[r²SCAN] Sn2NiLa2 (space group C2/m, monoclinic): ΔHf = -0.73 eV atom⁻¹
[r²SCAN] Ga5CuZr (space group P4/mmm, tetragonal): 4d orbital population per Zr atom (occupied states) = 3.3, centroid of the occupied Zr 4d PDOS (EF = 0) = -3.04 eV, 3d orbital population per Cu atom (occupied states) = 9.6, centroid of the occupied Cu 3d PDOS (EF = 0) = -4.43 eV, 4s orbital population per Ga atom (occupied states) = 1.1, centroid of the occupied Ga 4s PDOS (EF = 0) = -6.89 eV
[HSE] K2SrCdBiSb (space group Pmc21): calculated band gap Eg = 0.51 eV
[r²SCAN] Ga3AuAg4Ba2 (space group P-4m2, tetragonal): electric field gradient Vzz at Ba = 2.03 ×10²¹ V/m², EFG asymmetry (Ba) = 0.28, size of the Ba NMR quadrupolar coupling CQ = 11.6 MHz, Ba NQR frequency ν_NQR (highest line) = 5.87 MHz
[r²SCAN+U] manganite (MnO2H): asymptotic Curie temperature = -152 K
[r²SCAN+U shifted to the HSE06 gap] Ca2ScWO6 (space group C2/m): refractive index n (λ → ∞) = 2.18, electronic part of the relative permittivity (εel) = 4.75, real part of the complex refractive index at 589 nm = 2.29, Δn (long-wavelength limit) = 0.037, birefringence at 589 nm = 0.086, direct absorption edge (α = 1 μm⁻¹) = 2.43 eV
[r²SCAN] PtCuPSe2 (space group Cmc2_1, orthorhombic): bare plasma frequency ωpl = 1.01 eV, square root of the mean-square Fermi velocity = 3.05 ×10⁵ m/s, product of resistivity and mean free path = 160 ×10⁻¹⁶ Ω m², lowest plasma frequency ωp = 0.80 eV, largest intraband plasma frequency = 1.23 eV, ρλ along the most favorable axis = 119 ×10⁻¹⁶ Ω m²
[r²SCAN] In9LaCa2 (space group P4/mmm, tetragonal): electric field gradient Vzz at Ca = -0.03 ×10²¹ V/m², electric field gradient Vzz at La = 1.03 ×10²¹ V/m², EFG asymmetry (La) = 0.00, size of the La NMR quadrupolar coupling CQ = 5.15 MHz, La NQR frequency ν_NQR (highest line) = 1.10 MHz
[r²SCAN+U+rVV10] CuCeNa2Cl8 (space group P-1, triclinic): mean atomic volume = 25.2 Å³ per atom
[r²SCAN] Ta2NiZn3 (space group P63/mmc): DOS at the Fermi level (SOC included) = 0.63 per eV per atom, SOC-corrected cohesive energy = 4.16 eV atom⁻¹
[r²SCAN with spin–orbit coupling] OsFr3H7 (space group Fmm2, orthorhombic): r2SCAN band gap with spin-orbit coupling = 2.18 eV
[r²SCAN+U] AgCuF4 (space group I4/mcm): calculated full band gap of the gapped spin channel = 2.74 eV
[r²SCAN] Ni12CaP6 (space group R-3m, rhombohedral): bare plasma frequency ωpl = 2.17 eV, square root of the mean-square Fermi velocity = 1.89 ×10⁵ m/s, product of resistivity and mean free path = 22.7 ×10⁻¹⁶ Ω m², lowest plasma frequency ωp = 2.16 eV, largest intraband plasma frequency = 2.20 eV, ρλ along the most favorable axis = 22.2 ×10⁻¹⁶ Ω m²
[r²SCAN] CaSrCs2F6 (space group P4/mmm, tetragonal): E_hull = 21 meV atom⁻¹, cohesive energy Ec = 4.75 eV atom⁻¹, volumetric mass density = 4.20 g/cc
[r²SCAN] AlSb2O6 (space group P321, trigonal): N(EF) = 0.17 per eV per atom
[r²SCAN] PtPdMnSc (space group F-43m, cubic): DOS at the Fermi level (SOC included) = 0.48 per eV per atom
[r²SCAN] CsK3As2O5 (space group Cm): energy offset between the first and second valence bands = 0.57 eV
[r²SCAN+U] SnCoMgO4 (space group Imma, orthorhombic): electron mass parallel to the b-axis = 0.31 mₑ, electron m* (∥ c) = 0.34 mₑ, electron effective mass along a = 0.37 mₑ
[r²SCAN] InV2Nb (space group P4/mmm, tetragonal): imaginary part of the interband dielectric function at 3 eV = 25, imaginary part of the interband dielectric function at 5 eV = 12
[r²SCAN] HfP (space group R3m, rhombohedral): average interband dielectric loss factor ε″ over the 800–2500 nm band = 35
[r²SCAN+rVV10] C14H18I2N2P2 (space group P2_1, monoclinic): me* = 9.00 mₑ
[r²SCAN+U] CrGaMgO4 (space group P4_122, tetragonal): E_hull = 0.0 meV atom⁻¹, volumetric mass density = 4.93 g/cc
[r²SCAN] WMnLa3O6S3 (space group P6_3/m, hexagonal): net spin moment = 0.00 μB/atom
[r²SCAN] Sc4O (space group Cmce, orthorhombic): 3d orbital population per Sc atom (occupied states) = 1.8, centroid of the occupied Sc 3d PDOS (EF = 0) = -1.20 eV, 2p orbital population per O atom (occupied states) = 5.0, centroid of the occupied O 2p PDOS (EF = 0) = -6.57 eV